First-principles data

According to HSE06+D3(BJ)//r2SCAN+rVV10, a supported Ti6 cluster on low-cristobalite SiO<sub>2</sub>(101) covered with OSiMe3 at 2.4 groups/nm² and OH at 2.4 groups/nm² (lowest-lying isomer found, unreacted with the support) (remark: the same calculation in r2SCAN+rVV10 missed its lab check; may include a change of the surface itself; an atom lies within the surface; includes a change of depth between the clusters; a much lower form may have been missed; rests on an intact structure that is metastable against reacting with the surface; the program warned about an electronic state; the flat form may be barely stable, or a saddle; the heaped form may be barely stable, or a saddle; the flat form isn't level) has an energy to split into supported clusters of 4 and 2 atoms of 1.11 eV.